Within PBEsol on rescaled r2SCAN geometries, an unsupported (111) film with a thickness of 0.43 nm, made of RuAl (space group Pm-3m) (5 atomic layers, both faces Al-terminated, 300 K, current along [1-21]) (remark: not checked against measurements; functionals differ widely on its moments) is found to have a ballistic conductance per width of 4.16 G₀/nm, a ballistic conductance per cross-sectional area of 0.751 ×10¹⁵ S/m², a ratio to the bulk's ballistic conductance per area of 0.546 and a ratio to the bulk's conductivity (at the same constant relaxation time) of 0.342.
Within RPBE on rescaled r2SCAN geometries, a free-standing 0.41 nm thick (111) film of Cu (space group Fm-3m) (2 atomic layers, 300 K, current along [10-1]) (remark: not checked against measurements) is found to have a ballistic conductance per width (Fermi level shifted by -0.2 eV) of 6.05 G₀/nm, a ballistic conductance per width (Fermi level shifted by -0.1 eV) of 6.60 G₀/nm, a ballistic conductance per width (Fermi level shifted by +0.1 eV) of 6.85 G₀/nm and a ballistic conductance per width (Fermi level shifted by +0.2 eV) of 6.93 G₀/nm.
Within r²SCAN, an unsupported (11-20) film with a thickness of 0.41 nm, made of Ru (space group P63/mmc) (3 atomic layers, 300 K, current along [1-100]) (remark: not checked against measurements; magnetic here, unlike the bulk, perhaps spuriously; functionals differ widely on its moments; very sensitive to the Fermi level) is found to have a ballistic conductance per width (Fermi level shifted by -0.2 eV) of 3.35 G₀/nm, a ballistic conductance per width (Fermi level shifted by -0.1 eV) of 3.30 G₀/nm, a ballistic conductance per width (Fermi level shifted by +0.1 eV) of 5.24 G₀/nm and a ballistic conductance per width (Fermi level shifted by +0.2 eV) of 6.60 G₀/nm.
Within RPBE on rescaled r2SCAN geometries, a free-standing 1.81 nm thick (110) film of MoSi2 (space group I4/mmm) (8 atomic layers, with 5.6 H atoms/nm² adsorbed in an ordered layer on the top face, 300 K, current along [1-10]) (remark: not checked against measurements) is found to have a ballistic conductance per width of 5.59 G₀/nm, a ballistic conductance per cross-sectional area of 0.237 ×10¹⁵ S/m², a ratio to the bulk's ballistic conductance per area of 2.05, a ratio to the bulk's conductivity (at the same constant relaxation time) of 1.70 and a ratio to the clean film's ballistic conductance (along the same crystal direction) of 0.824.
An unsupported (111) film with a thickness of 3.01 nm, made of RhAl (space group Pm-3m) (35 atomic layers, both faces Al-terminated, 300 K, current along [10-1]) was studied in RPBE on rescaled r2SCAN geometries (remark: not checked against measurements), where its ballistic conductance per width equals 14.6 G₀/nm, its ballistic conductance per cross-sectional area equals 0.371 ×10¹⁵ S/m², its ratio to the bulk's ballistic conductance per area equals 0.883 and its ratio to the bulk's conductivity (at the same constant relaxation time) equals 0.675.
An unsupported (11-20) film with a thickness of 1.78 nm, made of MoP (space group P-6m2) (11 atomic layers, 300 K, current along [0001]) was studied in PBEsol + non-self-consistent spin-orbit coupling on rescaled r2SCAN geometries (remark: not checked against measurements; functionals differ widely on its moments), where its ballistic conductance per width (Fermi level shifted by -0.2 eV) equals 11.2 G₀/nm, its ballistic conductance per width (Fermi level shifted by -0.1 eV) equals 10.7 G₀/nm, its ballistic conductance per width (Fermi level shifted by +0.1 eV) equals 13.0 G₀/nm and its ballistic conductance per width (Fermi level shifted by +0.2 eV) equals 13.2 G₀/nm.
Within PBEsol + non-self-consistent spin-orbit coupling on rescaled r2SCAN geometries, an unsupported (111) film with a thickness of 1.78 nm, made of Ir (space group Fm-3m) (8 atomic layers, with 7.8 H atoms/nm² adsorbed in an ordered layer on the top face, 300 K, current along [1-21]) (remark: not checked against measurements) is found to have a ballistic conductance per width (Fermi level shifted by -0.2 eV) of 32.9 G₀/nm, a ballistic conductance per width (Fermi level shifted by -0.1 eV) of 32.3 G₀/nm, a ballistic conductance per width (Fermi level shifted by +0.1 eV) of 31.0 G₀/nm and a ballistic conductance per width (Fermi level shifted by +0.2 eV) of 30.7 G₀/nm.
Within r²SCAN, an unsupported (110) film with a thickness of 0.72 nm, made of Al3Sc (space group Pm-3m) (5 atomic layers, both faces Al-terminated, with 4.2 N atoms/nm² adsorbed in an ordered layer on the top face, 300 K, current along [1-10]) (remark: not checked against measurements) is found to have a ballistic conductance per width of 3.92 G₀/nm, a ballistic conductance per cross-sectional area of 0.420 ×10¹⁵ S/m², a ratio to the bulk's ballistic conductance per area of 0.736, a ratio to the bulk's conductivity (at the same constant relaxation time) of 0.357 and a ratio to the clean film's ballistic conductance (along the same crystal direction) of 0.644.